Crystal; Space group; System; experimental value; Method; Remark; Result
PtNbGe; P63mc; -; -; PET-OMAD-S (machine-learned potential); without LO-TO splitting; top optical phonon 233 cm-1
Zn4Hg2S5Se; R3m; -; -; HSE06; -; "lattice constant a 3.976 Å; lattice constant c 58.90 Å; density 5.573 g/cm³; mean distance to the nearest neighbour 2.385 Å"
CaNa2Cl4; C2/m; -; -; PBEsol; -; volume 25.4 Å³/atom
CoS; F-43m; -; CoS (phase not stated): formation enthalpy -20 kcal/mol (precipitated); MACE-MPA-0 (machine-learned potential); -; energy of formation -0.39 eV/atom
CaSeO4; I41/a; -; -; PBE0; -; computed band gap 6.38 eV
NiCuRu2; P4mm; lattice fixed to that of Ru2PtNi; -; SCAN; -; "density of states within about 0.2 eV of the Fermi level 1.052 states/eV per atom; mean Fermi velocity 3.563 10⁵ m/s"
Rb2SeCl4I2; I4/mmm; -; -; HSE06; -; computed band gap 2.08 eV
Hg7S2Se2Te3; R3m; -; -; Stillinger-Weber (force field); -; "elastic constant C44 15.69 GPa; Poisson's ratio (Hill average) 0.351; longitudinal speed of sound in a polycrystal 2.963 km/s; transverse speed of sound in a polycrystal 1.420 km/s; elastic Debye temperature 154.1 K"
Ta2Mg3O8; R-3m; -; -; r2SCAN; doubtful; hole mass (harmonic mean over directions) 2.450 m_e
YLa2O3; P-3m1; +1.2% (0001) biaxial strain; -; r2SCAN; -; "lattice constant a 3.556 Å; lattice constant c 8.833 Å; density 7.117 g/cm³; mean distance to the nearest neighbour 2.450 Å; shortest distance from O to its first shell of neighbours 2.361 Å; longest distance from O to its first shell of neighbours 2.704 Å"
Rb2HOBr; P21/m; -; -; r2SCAN+D3(BJ)-ATM; -; "mean electronic relative permittivity 2.439; long-wavelength refractive index (mean over directions) 1.562"
AlYO2S; P4mm; -; -; HISS; -; "computed smallest direct gap 5.406 eV; shear modulus (Hill average) 77.35 GPa; Young's modulus (Hill average) 194.8 GPa; elastic constant C11 268.6 GPa; elastic constant C12 117.1 GPa; elastic constant C13 67.72 GPa"
K4HClBr2; P2/m; +1.5% (001) biaxial strain; -; r2SCAN; -; "lattice constant a 7.882 Å; lattice constant b 4.552 Å; lattice constant c 7.704 Å; density 2.252 g/cm³; mean distance to the nearest neighbour 3.129 Å; shortest distance from Cl to its first shell of neighbours 3.145 Å"
TlOCl; Pmmn; -; -; r2SCAN+D3(BJ); -; volume 21.0 Å³/atom
TiAu4; I4/m; -0.75% uniaxial strain along [100]; -; PBEsol; -; computed band gap 0.00 eV
Pt4Rh3Ru; P4/mmm; lattice fixed to that of RuRh3Al4; -; r2SCAN; -; density of states within about 0.2 eV of the Fermi level 1.169 states/eV per atom
CaSnO3; R-3; -; -; CAM-B3LYP; -; lowest optical phonon at the zone centre (negative if imaginary) 160.8 cm⁻¹
ordered PbS0.5Se0.5; C2/m; -; -; LDA; -; energy of formation -0.56 eV/atom
Rb2CaMgF6; Fm-3m; -; -; HSE06; -; "lattice constant a 8.535 Å; density 3.732 g/cm³; mean distance to the nearest neighbour 2.240 Å; shortest distance from Mg to its first shell of neighbours 2.015 Å; longest distance from Mg to its first shell of neighbours 2.015 Å"
Al4Zn3Ba; P4/mmm; -; -; PET-MAD-S 1.6 (machine-learned potential); -; energy of formation -0.19 eV/atom
Mg2SCl2; R-3m; -; -; HSE06+D3(BJ); -; computed band gap 5.20 eV
YLa2Al; P4mm; -; -; TPSS; doubtful: it includes the strain energy of another functional's geometry; energy of formation -0.17 eV/atom
RbCuC2; P42/mmc; -; -; MS1; -; computed band gap 2.16 eV
InSe3; P1; -; -; PET-OMat-S+D3(BJ) (machine-learned potential); -; bulk modulus 21 GPa